DFT results

MoS2, S primary knock-on atom (PKA), 2H, PKA with 3 Mo neighbours, 150 atoms, T = 0 K, r2SCAN+rVV10 lattice, direction [-0.18 -0.82 1 0.12], 50° from the closest bond vector, passing 0.8 Å from the Mo atom 3.9 Å ahead; r2SCAN molecular dynamics (remark: not checked against measurements; from the kinematics of one head-on collision with a free atom); E_min of H ions to transfer Ed (any surviving defect): 200 eV; E_min of He ions to transfer Ed (any surviving defect): 60.0 eV; E_min of B ions to transfer Ed (any surviving defect): 31.4 eV; E_min of F ions to transfer Ed (any surviving defect): 25.4 eV; E_min of Ar ions to transfer Ed (any surviving defect): 24.0 eV; E_min of As ions to transfer Ed (any surviving defect): 28.2 eV
InP [F-43m], recoiling In atom, bonded to 4 P, 144-atom cell at 0 K, kicked about 3° off [111], 3° from pointing at a bonded neighbour, on a line that passes 0.1 Å from the P atom 2.5 Å ahead; r2SCAN molecular dynamics (remark: not checked against measurements; from the kinematics of one head-on collision with a free atom); E_min of H ions to transfer Ed (any surviving defect): 330 eV; E_min of He ions to transfer Ed (any surviving defect): 87.6 eV; E_min of B ions to transfer Ed (any surviving defect): 36.2 eV; E_min of F ions to transfer Ed (any surviving defect): 23.4 eV; E_min of Ar ions to transfer Ed (any surviving defect): 14.9 eV; E_min of As ions to transfer Ed (any surviving defect): 11.9 eV
WS2, recoiling S atom, 2H polytype, bonded to 3 W, 150-atom cell at 0 K, at r2SCAN+rVV10's lattice, kicked about 3° off [0001], 47° from pointing at a bonded neighbour, on a line that passes 0.2 Å from the S atom 3.1 Å ahead; r2SCAN molecular dynamics (remark: not checked against measurements; may be off, as a trajectory didn't conserve energy well; from the kinematics of one head-on collision with a free atom); E_min of H ions to transfer Ed (any surviving defect): 289 eV; E_min of He ions to transfer Ed (any surviving defect): 86.7 eV; E_min of B ions to transfer Ed (any surviving defect): 45.3 eV; E_min of F ions to transfer Ed (any surviving defect): 36.6 eV; E_min of Ar ions to transfer Ed (any surviving defect): 34.6 eV; E_min of As ions to transfer Ed (any surviving defect): 40.7 eV